Simulation summary

CHf3N2 [P-1], neutral hafnium vacancy (site 1 of 4), simulation box of 24 atoms | r²SCAN | mean outward displacement of first-shell atoms from the defect site 0.103 Å | largest displacement magnitude among host-lattice atoms 0.127 Å
Mg2Pd3Si [R-3m], neutral Pd-on-Si antisite, 24-atom cell | r²SCAN | mean outward displacement of first-shell atoms from the defect site 0.149 Å | largest displacement magnitude among host-lattice atoms 0.199 Å
MoS3SeTa [P3m1], neutral sulfur vacancy (site 6 of 6), simulation box of 36 atoms | r2SCAN+D3(BJ) | mean outward displacement of first-shell atoms from the defect site 0.208 Å | largest displacement magnitude among host-lattice atoms 0.519 Å
AuCo2Sc5 [Fmmm], neutral cobalt-on-gold antisite, simulation box of 32 atoms | r²SCAN | mean outward displacement of first-shell atoms from the defect site -0.078 Å | largest displacement magnitude among host-lattice atoms 0.153 Å
nickel(II) selenite (NiSeO3) [Pnma], neutral oxygen vacancy (3-fold site), simulation box of 40 atoms | HSE06 (remark: not the ground state; doubtful: a label or description may not fit the structure that was computed) | mean outward displacement of first-shell atoms from the defect site -0.152 Å
AuBi2Pd3Sb6 [R-3], neutral gold-on-bismuth antisite, simulation box of 48 atoms | r²SCAN | mean outward displacement of first-shell atoms from the defect site -0.092 Å | largest displacement magnitude among host-lattice atoms 0.431 Å
Bi5Sr8Zn [I-4], neutral bismuth vacancy (site 1 of 2), simulation box of 28 atoms | r²SCAN | mean outward displacement of first-shell atoms from the defect site 0.184 Å | largest displacement magnitude among host-lattice atoms 0.270 Å
FePd3 [P63/mmc], neutral Fe-on-Pd antisite, 24-atom cell | r²SCAN | mean outward displacement of first-shell atoms from the defect site -0.035 Å | largest displacement magnitude among host-lattice atoms 0.051 Å
CuIn3Ni [P3m1], neutral copper-on-nickel antisite, simulation box of 30 atoms | r²SCAN | mean outward displacement of first-shell atoms from the defect site 0.017 Å | largest displacement magnitude among host-lattice atoms 0.059 Å
NiV7 [Im-3m], neutral nickel vacancy, simulation box of 32 atoms | r²SCAN | mean outward displacement of first-shell atoms from the defect site -0.175 Å | largest displacement magnitude among host-lattice atoms 0.175 Å
BaNpO8P2 [C2/c], neutral neptunium vacancy, simulation box of 48 atoms | PBEsol | mean outward displacement of first-shell atoms from the defect site 0.265 Å | largest displacement magnitude among host-lattice atoms 0.550 Å
La2RuZn3 [R-3m], neutral lanthanum-on-ruthenium antisite, simulation box of 24 atoms | r²SCAN | mean outward displacement of first-shell atoms from the defect site 0.177 Å | largest displacement magnitude among host-lattice atoms 0.210 Å
GaIn7S2Se6 [P1], neutral selenium vacancy (site 3 of 6), simulation box of 32 atoms | r2SCAN+D3(BJ) | mean outward displacement of first-shell atoms from the defect site -0.185 Å | largest displacement magnitude among host-lattice atoms 0.457 Å
cubic caesium cadmium chloride [Pm-3m], neutral cesium vacancy, simulation box of 35 atoms | r²SCAN | mean outward displacement of first-shell atoms from the defect site 0.086 Å | largest displacement magnitude among host-lattice atoms 0.105 Å
GaInS2 [I4/mcm], neutral gallium vacancy, simulation box of 32 atoms | r²SCAN | mean outward displacement of first-shell atoms from the defect site 0.182 Å | largest displacement magnitude among host-lattice atoms 0.231 Å
SbScSe2Te [P1], neutral scandium vacancy (next to 3 Se and 3 Te), simulation box of 40 atoms | r2SCAN+D3(BJ) | mean outward displacement of first-shell atoms from the defect site -0.014 Å | largest displacement magnitude among host-lattice atoms 0.543 Å